First-principles data

r2SCAN meta-GGA predicts that an ordered alloy with magnesium at a site fraction x = 1/16 on the silicon sublattice of silicon (Fd-3m) (neutral Si15Mg cell of symmetry F-43m, in shear on (111) along [11-2], other stresses relaxed) has a distance between the Si-Si neighbours that the load stretches most (at 38.5% shear strain) of 2.445 Å and a distance between the Si-Si neighbours that the load stretches most (at 42% shear strain) of 2.448 Å.